Simulation summary

## otherwise Cl-covered Ge(001)-2×1, reaction AsH2C(CH3)3(g) → AsHC(CH3)3* + H* (dissociative adsorption) at the two atoms of one dimer (bare Ge and bare Ge), 2.56 nm² cell
HSE06-D3(BJ)//r2SCAN+rVV10 results
remark: not checked against measurements
adsorption energy before reaction (negative if bound): -2.12 eV
reaction energy (from the separated reactants to the product): -2.07 eV

## F-terminated Si₀.₅Ge₀.₅(100)-(2×1) surface with one F per dimer atom, etch step F2(g) → F (on a further Ge and a further Si) + F (on the site's own Si), with the surface's Ge-Si parted (the first reaction of F2 near the Si-Ge dimer bond of (*Ge)2(*GeF)SiF), near the site: one Ge atom starts bonded to F at 1.74, Si at 2.40, Si at 2.41, Si at 2.46 Å, 1.22 nm² cell
RPBE//r2SCAN+rVV10 results
remark: not checked against measurements; one random arrangement of the alloy
adsorption energy before reaction (negative if bound): 0.20 eV
reaction energy (from the separated reactants to the product): -6.00 eV

## adsorbate-free InP(110), reaction N2H4 → NHNH2* + H* (dissociative adsorption), 1.47 nm² cell
RPBE//r2SCAN+rVV10 results
remark: not checked against measurements
adsorption energy before reaction (negative if bound): -0.70 eV
reaction energy (from the separated reactants to the product): 0.10 eV
reaction energy (from the separated reactants to the product, at the best site found): 0.02 eV

## low-cristobalite SiO₂(101) carrying 4.9 single (Q³) SiOH groups per 100 Å², reaction O-SiCl3* + H2O2 → O-SiCl2(OOH)* + HCl (co-reactant's ligand exchange; following O-H* + SiCl4 → O-SiCl3* + HCl; the grafted Si is bonded to one O of the surface), 1.63 nm² cell
RPBE//r2SCAN+rVV10 results
remark: not checked against measurements
adsorption energy before reaction (negative if bound): -0.11 eV
reaction energy (from the separated reactants to the separated products): 0.14 eV
reaction energy (from the separated reactants to the separated products, at the best site found): -0.11 eV
reaction energy (from the separated reactants to the adsorbed products, before desorption): 0.00 eV
desorption energy of the gaseous product: 0.14 eV

## (0001)-oriented beta-Si₃N₄ with surface concentrations of 6.0 NH₂/nm2 and 6.0 NH/nm2, reaction N-H* + SiBr4 → N-SiBr3* + HBr (first ligand exchange), 1.50 nm² cell
HSE06-D3(BJ)//r2SCAN+rVV10 with a ωB97M-V cluster correction results
remark: not checked against measurements
adsorption energy before reaction (negative if bound): -0.56 eV
reaction energy (from the separated reactants to the separated products): -0.55 eV
reaction energy (from the separated reactants to the adsorbed products, before desorption): -0.50 eV

## 2×1-reconstructed Si(100) surface with each dimer atom capped by a single hydrogen atom, reaction Si-H* + InCp → Si-In* + CpH (ligand exchange on a hydrogen-ended surface), 1.18 nm² cell
rev-vdW-DF2//r2SCAN+rVV10 results
remark: not checked against measurements
adsorption energy before reaction (negative if bound): -0.33 eV
reaction energy (from the separated reactants to the separated products): 0.69 eV
reaction energy (from the separated reactants to the adsorbed products, before desorption): 0.20 eV
desorption energy of the gaseous product: 0.49 eV

## AlN(10-10) with each surface Al terminated by one F and each surface N by one H, etch step *NH + HI(g) → I (on 1 Al) + *NH-H (HI splitting its H-I bond), 0.93 nm² cell
HSE06-D3(BJ)//r2SCAN+rVV10 results
remark: not checked against measurements
adsorption energy before reaction (negative if bound): -0.51 eV
reaction energy (from the separated reactants to the product): 1.67 eV

## monoclinic HfO₂(-111) with hydroxyl coverages of 2.3 OH/nm² (terminal) and 2.3 OH/nm² (bridging), reaction O-Ta(NtBu)(NEt2)2* + H2O → O-Ta(NtBu)(NEt2)(OH)* + HNEt2 (co-reactant's ligand exchange; following O-H* + Ta(NtBu)(NEt2)3 → O-Ta(NtBu)(NEt2)2* + HNEt2; the grafted Ta is bonded to two O of the surface), 1.31 nm² cell
HSE06-D3(BJ)//r2SCAN+rVV10 results
remark: not checked against measurements
adsorption energy before reaction (negative if bound): -1.17 eV
reaction energy (from the separated reactants to the separated products): -0.72 eV
reaction energy (from the separated reactants to the separated products, at the best site found): -0.91 eV
reaction energy (from the separated reactants to the adsorbed products, before desorption): -1.02 eV
desorption energy of the gaseous product: 0.30 eV